r2SCAN+U gives La5MnOs3O16 (space group #2) an effective electron mass at 17° to the b* axis of 1.6 mₑ and an electron effective mass at 17° from the a axis of 1.7 mₑ. r2SCAN+rVV10 predicts that CsRbTcI6 (space group P312) has an electron effective mass in the ab plane of 15 mₑ and an electron effective mass along c of 18 mₑ. r²SCAN gives alpha-LiAlO2 (space group R-3m) an electron effective mass in the ab plane of 0.47 mₑ and an electron effective mass along c of 0.72 mₑ. r2SCAN+rVV10 gives CsLi2TaSe4 (space group #40) an electron effective mass along c of 1.3 mₑ, an effective electron mass in the a direction of 2.3 mₑ and an electron effective mass me* along the b direction of 3.9 mₑ. r2SCAN+rVV10 predicts that C32H32N2O4Zn (space group #5) has an electron effective mass along c of 2.3 mₑ, an electron effective mass me* along the b direction of 39 mₑ and a me* (⊥ bc) of 40 mₑ. r2SCAN+rVV10 predicts that C14H9Cu2N5S2 (space group P21) has an electron effective mass me* along the b direction of 1.9 mₑ, an effective electron mass in the a direction of 6.9 mₑ and an effective electron mass along c* of 38 mₑ. r2SCAN+rVV10 predicts that Pu2OSeBr2 (space group #26) has an effective electron mass in the a direction of 8.6 mₑ and an electron effective mass along c of 20 mₑ. r2SCAN+rVV10 gives Sr2CaSnS4 (space group #10) an electron effective mass me* along the b direction of 0.37 mₑ, a [101]-direction electron mass of 0.39 mₑ and a [10−1]-direction electron mass of 0.86 mₑ. r²SCAN gives Ge3Ir2Te3 (space group #148) an electron effective mass in the ab plane of 0.34 mₑ and an electron effective mass along c of 0.29 mₑ. r2SCAN+rVV10 gives C14H14ClNO4 (space group #2) an electron effective mass along a direction 2° from [001] of 1.4 mₑ and an electron eff. mass (2° off the (100) normal) of 33 mₑ. r2SCAN+rVV10 gives Tl2Ag2HfTe4 (space group #12) an electron effective mass me* along the b direction of 0.15 mₑ, an electron effective mass along a direction 11° from [001] of 0.81 mₑ and an electron eff. mass (11° off the (100) normal) of 1.7 mₑ. r2SCAN+rVV10 gives C2H5N9O (space group P21/c) an electron effective mass me* along the b direction of 5.2 mₑ, an electron eff. mass (5° off the (100) normal) of 13 mₑ and an electron effective mass along a direction 5° from [001] of 18 mₑ. r²SCAN gives PbHgF4 (space group I4/mcm) an electron effective mass in the ab plane of 0.61 mₑ and an electron effective mass along c of 0.57 mₑ. r2SCAN+rVV10 predicts that orthorhombic benzene (C6H6) has an effective electron mass in the a direction of 1.9 mₑ, an electron effective mass along c of 2.1 mₑ and an electron effective mass me* along the b direction of 2.5 mₑ. r²SCAN gives Na2BaTa2O7 (space group #139) an electron effective mass in the ab plane of 0.32 mₑ. r2SCAN+rVV10 gives KAs2Se4 (space group P-1) an electron mass 4° off the [1−11] direction of 0.27 mₑ, an electron mass 15° off the [110] direction of 0.81 mₑ and an electron mass 22° off the [1−1−1] direction of 2.4 mₑ. r²SCAN predicts that CaBiO3 (space group #146) has an electron effective mass in the ab plane of 8.5 mₑ and an electron effective mass along c of 7.5 mₑ. r²SCAN predicts that Y2AlF9 (space group #164) has an electron effective mass in the ab plane of 0.65 mₑ and an electron effective mass along c of 0.67 mₑ. r2SCAN+U gives Li3Mn3CrO8 (space group #12) an electron effective mass me* along the b direction of 1.0 mₑ and an effective electron mass in the a direction of 3.2 mₑ. r²SCAN predicts that KNiTiS3 (space group #11) has an electron mass 6° off the [101] direction of 2.2 mₑ, an electron effective mass me* along the b direction of 2.7 mₑ and an electron mass 11° off the [10−1] direction of 20 mₑ. r2SCAN+U predicts that CePO4 (space group P21/c) has an electron effective mass me* along the b direction of 25 mₑ, an electron effective mass at 6° from the a axis of 25 mₑ and an electron effective mass me* at 6° from the (001) normal of 45 mₑ. r2SCAN+rVV10 predicts that C10H8Cl2N2S2Sn (space group #15) has an electron mass 20° off the [101] direction of 1.6 mₑ, an electron effective mass me* along the b direction of 32 mₑ and an electron mass 29° off the [10−1] direction of 33 mₑ. r2SCAN+rVV10 gives Ba2CaGa2P4 (space group #12) an electron effective mass me* along the b direction of 0.14 mₑ, an electron effective mass along a direction 8° from [001] of 0.83 mₑ and an electron eff. mass (8° off the (100) normal) of 1.7 mₑ. r2SCAN+rVV10 predicts that C10H14O5 (space group #2) has an electron effective mass at 12° from the a axis of 32 mₑ. r²SCAN gives NaCa2SbO (space group #123) an electron effective mass in the ab plane of 0.49 mₑ and an electron effective mass along c of 0.11 mₑ. r2SCAN+rVV10 gives CsCuPS4 (space group #140) an electron effective mass in the ab plane of 7.3 mₑ and an electron effective mass along c of 1.7 mₑ. r²SCAN predicts that AcWO4Br (space group #12) has an electron effective mass at 2° from the a axis of 1.7 mₑ, an electron effective mass me* along the b direction of 2.0 mₑ and an electron effective mass me* at 2° from the (001) normal of 2.2 mₑ. r²SCAN gives NaAgCuF5 (space group #15) an electron effective mass along a direction 3° from [001] of 0.94 mₑ, an electron effective mass me* along the b direction of 11 mₑ and an electron eff. mass (3° off the (100) normal) of 19 mₑ. r2SCAN+rVV10 predicts that NH4PH2Se2 (space group Cmme) has an electron effective mass me* along the b direction of 0.14 mₑ, an effective electron mass in the a direction of 2.4 mₑ and an electron effective mass along c of 3.7 mₑ. r²SCAN predicts that BaSF (space group #12) has an electron eff. mass (9° off the (100) normal) of 1.3 mₑ, an electron effective mass along a direction 9° from [001] of 2.6 mₑ and an electron effective mass me* along the b direction of 5.2 mₑ. r2SCAN+U gives BaSrCrO4 (space group #11) an electron mass 7° off the [101] direction of 1.3 mₑ, an electron mass 19° off the [10−1] direction of 1.9 mₑ and an electron effective mass me* along the b direction of 4.3 mₑ. r²SCAN gives RaMg2OsH8 (space group #131) an electron effective mass in the ab plane of 0.51 mₑ and an electron effective mass along c of 1.5 mₑ.